* SiMe3Cl adsorbed on hydroxylated anatase TiO2(001), with 4.7 terminal OH per nm², molecularly adsorbed at 0.78 per nm²: r²SCAN+rVV10 (remark: the real surface's reconstruction is left out) total Bader charge summed over the adsorbate atoms, net of nuclear charge 0.03 e, vacuum-level change caused by the adsorbate -0.20 eV
* Ni(PF$_3$)$_4$/NiSi(111) adsorption system (Ni/Si-terminated, precovered with 2.6 Si atoms nm⁻²), surface cell area 1.54 nm²: rev-vdW-DF2 q$_{Bader}$(ads) -0.11 e, work-function difference between the surface with and without the adsorbate 0.02 eV, highest harmonic vibrational frequency of the adsorbate 889 cm⁻¹
* Ge(100)-(2×1) with one SH and one H on each dimer (SH all on the same side of the row) and adsorbed TiCl$_4$, molecularly adsorbed at 0.78 per nm²: r²SCAN+rVV10 total Bader charge summed over the adsorbate atoms, net of nuclear charge -0.15 e, vacuum-level change caused by the adsorbate 0.30 eV
* benzotriazole adsorbed on bare Ru(0001), coverage 0.99 per nm², intact: r²SCAN+rVV10 total Bader charge summed over the adsorbate atoms, net of nuclear charge -0.94 e, ΔΦ$_{ads}$ -1.21 eV
* Si2H6 adsorbed on a free monolayer of MoS2, with one top S in 16 missing, coverage 0.72 per nm², intact: r²SCAN+rVV10 (remark: at best metastable, as a reacted form is lower in r2SCAN+rVV10; some Bader basins are ill defined) total Bader charge summed over the adsorbate atoms, net of nuclear charge -0.01 e
* hexafluoroacetylacetone (enol) adsorbed on bare β-Ga2O3(010), molecularly adsorbed at 0.73 per nm²: r²SCAN+rVV10 (remark: the surface is metastable, as it has a lower form; at best metastable, as a reacted form is lower in r2SCAN+rVV10; a bond of the surface opens) total Bader charge summed over the adsorbate atoms, net of nuclear charge -0.14 e, vacuum-level change caused by the adsorbate -0.20 eV
* adsorbed CHC(C)O on Rh(211) with preadsorbed O at 5.6 atoms/nm², surface cell area 1.07 nm²: rev-vdW-DF2 (remark: the search may have missed a lower arrangement of the layer) q$_{Bader}$(ads) -0.48 e, work-function difference between the surface with and without the adsorbate 0.32 eV, highest harmonic vibrational frequency of the adsorbate 2984 cm⁻¹
* Al(C2H5)3F adsorbed on Al/Rh-terminated RhAl(110): rev-vdW-DF2 (remark: a bond is so stretched that an adsorbate may be little more than its pieces) q$_{Bader}$(ads) -0.28 e, work-function difference between the surface with and without the adsorbate, one adsorbate per 1.01 nm² -0.77 eV, highest harmonic vibrational frequency of the adsorbate 3006 cm⁻¹
* Ir(211) with adsorbed SiH$_2$: rev-vdW-DF2 (remark: some starts fell apart, so it may be short-lived) q$_{Bader}$(ads) 0.70 e, work-function difference between the surface with and without the adsorbate, one adsorbate per 1.09 nm² -0.05 eV, highest harmonic vibrational frequency of the adsorbate 2107 cm⁻¹
* ring fragment cyclo[CCCHCHCH] adsorbed on the Al-terminated Al$_3$Ti(110) facet: rev-vdW-DF2 q$_{Bader}$(ads) -2.39 e, work-function difference between the surface with and without the adsorbate, one adsorbate per 1.4 nm² -0.25 eV, highest harmonic vibrational frequency of the adsorbate 3120 cm⁻¹
* CH3N(CH)CCH2 adsorbed on Al/Co-terminated CoAl(110): rev-vdW-DF2 q$_{Bader}$(ads) -1.08 e, work-function difference between the surface with and without the adsorbate, one adsorbate per 0.91 nm² -1.17 eV, highest harmonic vibrational frequency of the adsorbate 3055 cm⁻¹
* Cr(CO)$_6$ adsorbed on the hydroxylated α-Al$_2$O$_3$ (0001) surface (15.3 bridging OH nm⁻²), molecularly adsorbed at 0.73 per nm²: r²SCAN+rVV10 total Bader charge summed over the adsorbate atoms, net of nuclear charge -0.01 e, vacuum-level change caused by the adsorbate -0.11 eV
* Al(CH$_3$)$_3$I adsorbed on Al-terminated γ-TiAl(110): rev-vdW-DF2 q$_{Bader}$(ads) -0.82 e, work-function difference between the surface with and without the adsorbate, one adsorbate per 1.37 nm² 0.46 eV, highest harmonic vibrational frequency of the adsorbate 3072 cm⁻¹
* HfCp(NMe2)3 adsorbed on bare RuAl(110), coverage 1.00 per nm², intact: r²SCAN+rVV10 (remark: partly dissociated, with a bond stretched by over 18%; at best metastable, as a reacted form is lower in r2SCAN+rVV10) total Bader charge summed over the adsorbate atoms, net of nuclear charge -0.73 e, ΔΦ$_{ads}$ -1.41 eV
* H$_2$O adsorbate on β-phase Si$_3$N$_4$(0001) with 6.0 Si-H and 6.0 NH nm⁻², molecularly adsorbed at 0.67 per nm²: r²SCAN+rVV10 total Bader charge summed over the adsorbate atoms, net of nuclear charge -0.02 e, vacuum-level change caused by the adsorbate -0.10 eV
* CH$_3$-precovered Mo(110) (3.6 CH$_3$ per nm²) with adsorbed MoCl$_5$, surface cell area 1.12 nm²: rev-vdW-DF2 (remark: a bond is so stretched that an adsorbate may be little more than its pieces; an adsorbed state may be short-lived; it may split as it lands) q$_{Bader}$(ads) -1.78 e, work-function difference between the surface with and without the adsorbate 1.04 eV, highest harmonic vibrational frequency of the adsorbate 335 cm⁻¹
* SiH$_3$(OH) on α-cristobalite SiO$_2$(101) with 4.9 single silanols per nm², molecularly adsorbed at 0.61 per nm²: r²SCAN+rVV10 total Bader charge summed over the adsorbate atoms, net of nuclear charge 0.02 e, vacuum-level change caused by the adsorbate -0.19 eV
* diethylzinc on clean Al(111), molecularly adsorbed at 0.91 per nm²: r²SCAN+rVV10 (remark: at best metastable, as a reacted form is lower in r2SCAN+rVV10; some Bader basins are ill defined) total Bader charge summed over the adsorbate atoms, net of nuclear charge -0.53 e
* ZnEt2 adsorbed on bare cubic TaN(100), distorted, molecularly adsorbed at 0.65 per nm²: r²SCAN+rVV10 (remark: the thin slab distorts; the surface is metastable, as it has a lower form) total Bader charge summed over the adsorbate atoms, net of nuclear charge -0.09 e, ΔΦ$_{ads}$ -0.30 eV
* phenol adsorbed on bare C54-TiSi2(001), coverage 0.64 per nm², intact: r²SCAN+rVV10 (remark: the thin slab distorts; the surface is metastable, as it has a lower form) total Bader charge summed over the adsorbate atoms, net of nuclear charge -1.50 e, ΔΦ$_{ads}$ -0.19 eV
* SiCl$_4$ on AlN(10-10) with each top-layer Al capped by one F and each top-layer N by one H, molecularly adsorbed at 1.08 per nm²: r²SCAN+rVV10 total Bader charge summed over the adsorbate atoms, net of nuclear charge 0.03 e, vacuum-level change caused by the adsorbate -0.31 eV
* Al(C$_2$H$_5$)$_3$ on the Al-terminated CuAl$_2$(001) slab (θ phase, initial Cl adatom density 8.2 per nm²), surface cell area 1.46 nm²: rev-vdW-DF2 (remark: the surface itself rearranges) q$_{Bader}$(ads) 0.07 e, work-function difference between the surface with and without the adsorbate 0.04 eV, highest harmonic vibrational frequency of the adsorbate 2998 cm⁻¹
* CoCp2 adsorbed on fluorinated wurtzite ZnO(10-10), with 11.9 F per nm², molecularly adsorbed at 0.75 per nm²: r²SCAN+rVV10 (remark: a self-trapped state could be lower; the gap nearly closes, so it's sensitive to the cell and method; the surface is metastable, as it has a lower form) total Bader charge summed over the adsorbate atoms, net of nuclear charge 0.94 e, vacuum-level change caused by the adsorbate -3.28 eV, modulus of the adsorbate's Hirshfeld-projected spin magnetic moment 0.00 Bohr magnetons
* AlH(iPr-amd) adsorbed on Al/Ni-terminated NiAl(110), iPr-amd: N,N'-diisopropylacetamidinate: rev-vdW-DF2 q$_{Bader}$(ads) 0.70 e, work-function difference between the surface with and without the adsorbate, one adsorbate per 1.64 nm² -1.07 eV, highest harmonic vibrational frequency of the adsorbate 3092 cm⁻¹